First-principles data

CaMgSi2N4 (I-4)
functional: r2SCAN+D4
cell volume per atom: 11.2 Å³/atom